zinc blende Al$_{0.75}$Sc$_{0.25}$N co-doped with 8.33% Mg and 8.33% Hf on the cation sites, no applied stress, one SQS realization with cell contents Al$_{28}$Sc$_{12}$Hf$_4$Mg$_4$N$_{48}$
functional: DFT-PBEsol
remark: not checked against measurements
cell parameter a: 4.567 Å

cation-codoped polar orthorhombic ZrO$_2$ containing La (3.12% of cation sites) and V (3.12% of cation sites), no applied stress, one SQS realization with cell contents Zr$_{30}$LaVO$_{64}$
functional: DFT-r2SCAN
remark: not checked against measurements
cell parameter a: 5.327 Å
b lattice parameter: 5.086 Å
cell parameter c: 5.115 Å

cubic rocksalt (B1) ZnO with sodium and gallium substituting 8.33% and 8.33% of the cations, respectively, no applied stress, one SQS realization with cell contents Zn$_{40}$Na$_4$Ga$_4$O$_{48}$
functional: r2SCAN+rVV10
remark: not checked against measurements
cell parameter a: 4.265 Å

GaN with dual cation substitution by Be (8.33%) and Ge (8.33%) in the layered-hexagonal (h-BN-type) phase, layers held planar, no applied stress, one SQS realization with cell contents Ga$_{40}$Be$_4$Ge$_4$N$_{48}$
functional: DFT-r2SCAN
remark: not checked against measurements
cell parameter a: 3.250 Å
cell parameter c: 4.795 Å

polar Pca2₁ Hf$_{0.5}$Zr$_{0.5}$O$_2$ containing K on 6.25% of cation sites together with compensating O-site vacancies on 4.69% of O sites, no applied stress, one SQS realization with cell contents Hf$_{15}$Zr$_{15}$K$_2$O$_{61}$
functional: DFT (LDA)
remark: not checked against measurements; a more distorted form of the stress-free polar phase is lower
cell parameter a: 5.216 Å
b lattice parameter: 4.982 Å
cell parameter c: 5.067 Å

zinc blende AlN with Mg on 18.8% of the cation sites and compensating vacancies on 6.25% of the N sites, stress-free, one quasi-random Al39Mg9N45 cell
functional: DFT-PBEsol
remark: not checked against measurements
cell parameter a: 4.463 Å

GaN with dual cation substitution by Be (12.5%) and Ti (12.5%) in the layered-hexagonal (h-BN-type) phase, layers held planar, no applied stress, one SQS realization with cell contents Ga$_{36}$Be$_6$Ti$_6$N$_{48}$
functional: DFT-PBEsol
remark: not checked against measurements
cell parameter a: 3.268 Å
cell parameter c: 4.675 Å

perovskite SrZrO3 with 1 Ca for Zr and 1 O vacancy in 8 formula units, lowest arrangement found, stress-free, space group P1, pseudocubic axes a ≤ b ≤ c
functional: DFT-PBEsol
remark: not checked against measurements
lattice parameter along the a axis: 4.097 Å
b-axis lattice constant: 4.112 Å
unit-cell edge length c: 4.116 Å
cell volume per formula unit: 69.34 Å3
average cation–anion–cation bond angle between linked octahedra: 154.0 degrees
max(abs(α − 90°), abs(β − 90°), abs(γ − 90°)): 0.7 degrees